Calculated properties

## first intermediate in the aqueous cleavage of the In-O bond of In(OH)2(H2O)-OSi(OH)3 (a cluster model of a silicate of In) by HF2⁻, 3 further explicit waters, etchant at 1 mol/L, a path on which the metal first binds the new group; at this point: with the bond whole and a new group other than water on the metal
ωB97M-V/SMD//B3LYP-D4 results
Wiberg index of the scissile In–O bond to the leaving group: 0.40
intrinsic atomic orbital partial charge on the central indium atom: 1.59 e
IAO-derived partial atomic charge on the O being displaced: -1.06 e
In-F WBO (newly formed bond): 0.43

## intermediate in the aqueous cleavage of the In-O bond of In(OH)2(H2O)-OZn(OH)(H2O)2 (a cluster model of an oxide of In, Ga, Zn or Sn, such as IGZO or ITO) by HF, 3 further explicit waters, etchant at 1 mol/L, a path on which the metal first binds the new group; at this point: with the bond whole and a new group other than water on the metal
ωB97M-V/SMD//B3LYP-D4 results
Wiberg index of the scissile In–O bond to the leaving group: 0.38
intrinsic atomic orbital partial charge on the central indium atom: 1.60 e
IAO-derived partial atomic charge on the O being displaced: -0.98 e
In-F WBO (newly formed bond): 0.44